Simulation summary

crystal & method & remark & log10 of the backward rate constant in s⁻¹ (300 °C, per site at unit coverages) \\
\hline
surface step SiH$_{4}$* + Cl* → SiH$_{3}$* + HCl* on the Co/Si-terminated (110) face of CoSi$_{2}$ & harmonic transition-state theory on optB88-vdW//rev-vdW-DF2 & the same calculation in rev-vdW-DF2 missed its lab check on barriers; only an estimate, as no saddle converged; a reactant or product has no intact minimum & 7.6 \\